transition-state theory on HSE06-D3(BJ)//r2SCAN+rVV10 run on amorphous HfO2 surface with an OH density of 6.7 nm⁻², tetrakis(dimethylamido)hafnium adsorbed on a full inhibitor layer of methanethiol (bound by MeSH + OH* → CH3S* + H2O; 3.3 per nm²), surface cell area 1.19 nm², p = 10 Pa (remark: not checked against measurements; one patch of a glass that a learned potential made; with estimated vibrations) finished: log10 of the equilibrium fractional coverage by the intact molecule, ignoring reactions (250 °C) = -10.1
DFT (r2SCAN) run on a-In–Ga–Zn–O with cation ratio In:Ga:Zn = 5:1:3, O atom (bonded to 4 In; 3.26 Å from the defect) at an O vacancy (charge +2; the missing O was bonded to 2 In, 1 Ga and 1 Zn; nearest metals In at 2.3 Å, In at 2.3 Å, Zn at 2.5 Å, Ga at 2.9 Å and In at 3.3 Å) (remark: not checked against measurements; a learned potential made the glass; the structure isn't a minimum in HSE06; includes a lasting rearrangement of the glass; without the cell's charged background, about 0.2 eV higher per unit of positive charge; with the core hole its sign may differ) finished: initial-state O 1s binding-energy shift (relative to its element's mean in the defect-free film) = -0.10 eV, initial-state O 1s binding-energy shift (relative to the same atom without the defect) = 0.13 eV
PBEsol on r2SCAN+rVV10 geometries run on a free-standing (101) film of 8 cation layers cut from polar orthorhombic (Pca21) ZrO2, polar axis c, at +1.5% biaxial strain, with 1 × (OH⁻ added on the positive face and H⁺ added on the negative face) per 38 Å² cell (remark: not checked against measurements) finished: surface energy (mean of both faces, relative to the equally strained crystal and free H2O at 0 K) = 1.13 J/m2, energy relative to the bulk monoclinic (P21/c) phase without strain and free H2O at 0 K = 410.0 meV per cation, energy of the equally strained crystal that it was cut from relative to the bulk monoclinic (P21/c) phase without strain = 73.5 meV per cation, energy change from the bare film (per pair of charges put on the faces, taking up H2O, negative if favorable) = -2.799 eV
B2GP-PLYP-D3(BJ)//ωB97X-D3(BJ) run on electron-induced dipolar dissociation of gaseous SiOBr into Br⁻ and SiO⁺ (remark: not checked against measurements) finished: thermochemical threshold energy at 0 K = 9.59 eV
harmonic transition-state theory on optB88-vdW//rev-vdW-DF2 run on conversion of adsorbed AlCl2 and adsorbed CuCl into adsorbed AlCl3 and adsorbed Cu on Al-terminated θ-CuAl2(001) (remark: the same calculation in rev-vdW-DF2 missed its lab check on barriers) finished: log10 of the forward rate constant in s⁻¹ (200 °C, per site at unit coverages) = 7.9, log10 of the forward rate constant in s⁻¹ (300 °C, per site at unit coverages) = 8.8, log10 of the forward rate constant in s⁻¹ (400 °C, per site at unit coverages) = 9.3
DFT-PBEsol run on Mo (molybdenum) (Im-3m), [1-10] step on the (110) surface, stepped (7 7 -2) face without reconstruction, monolayer steps, 10.9 Å terrace width, 11-coordinate Mo atom counting bonds up to 3.25 Å finished: outward displacement from the bulk site (normal to the vicinal surface) = 0.00 Å, mean change in its bond lengths from the bulk = -0.7 %, centre of its occupied d states (relative to the Fermi level) = -2.50 eV
scalar-relativistic PBE0 run on pair of neutral Sc and Mn atoms in vacuum, vs. Ecm, classical scattering on the repulsive part of V(r), lowest state found (remark: not checked against measurements) finished: momentum-transfer cross section (at 100 eV) = 2.88 Å², momentum-transfer cross section (at 300 eV) = 1.78 Å², momentum-transfer cross section (at 1000 eV) = 0.977 Å², momentum-transfer cross section (at 3000 eV) = 0.476 Å²
LAK on r2SCAN geometries run on low-density non-crystalline InGaZnO4 (mass density 5.53 g/cm³), O atom (bonded to 3 Ga at 1.84 to 1.95 Å), defect-free quenched configuration #1 (remark: such values missed their lab check; a learned potential made the glass) finished: quadrupole coupling C_Q of ¹⁷O = 5.67 MHz